{"formula": "In2SbF", "sg": "P-6m2", "case": "under 1 GPa pressure", "xc": "rev-vdW-DF2", "calculated band gap [eV]": 0.00}
{"formula": "K2SeOF4", "sg": "Cmcm", "xc": "PBE0@PBE", "calculated band gap [eV]": 7.59}
{"formula": "magnesium zinc oxide (MgZnO2)", "sg": "P4/mmm", "case": "-1.5% (001) biaxial strain", "xc": "vdW-DF-cx", "calculated band gap [eV]": 1.77, "expt.": "Mg0.5Zn0.5O (alloy): band gap 4.5 eV (film, metastable solid solution)"}
{"formula": "zirconium niobium germanide (ZrNbGe2)", "sg": "Immm", "xc": "PBEsol", "calculated band gap [eV]": 0.00}
{"formula": "gallium aluminum nitride (GaAlN2)", "sg": "Cm", "case": "under biaxial strain of +2.4% in the (001) plane, other dimensions fixed", "xc": "HSE06@PBE", "calculated band gap [eV]": 3.62}
{"formula": "Zn2AsBr", "sg": "P2", "case": "+1.6% (001) biaxial strain", "xc": "HSE06@PBE", "calculated band gap [eV]": 1.16}
{"formula": "HfSiO4 (hafnium orthosilicate)", "sg": "P-3m1", "xc": "HSE06@PBE", "calculated band gap [eV]": 5.46, "expt.": "HfSiO4 (amorphous): band gap 6.0 eV"}
{"formula": "BiSb3Se2Te4", "case": "sheet, +1.6% uniaxial strain in its plane, at right angles to a shortest lattice vector", "xc": "HSE06", "calculated band gap [eV]": 0.95}
{"formula": "alpha-titanium", "sg": "P6_3/mmc", "case": "under biaxial strain of -2.4% in the (0001) plane, other dimensions fixed", "xc": "PBEsol", "calculated band gap [eV]": 0.00, "expt.": "unstrained Ti (P63/mmc): band gap 0 eV (a metal, no gap)"}
{"formula": "MoS2 (molybdenum(IV) sulfide)", "case": "two-dimensional (2D) nanosheet", "xc": "r2SCAN", "calculated band gap [eV]": 1.70}
{"formula": "yttrium aluminum nitride (YAlN2)", "sg": "Cm", "case": "Pm ordering, 50% unlike pairs", "xc": "PBE", "calculated band gap [eV]": 1.76}
{"formula": "magnesium cadmium zinc oxide (Mg2CdZnO4)", "sg": "P3m1", "case": "P3m1 ordering, 40% unlike pairs", "xc": "PBE", "calculated band gap [eV]": 0.97}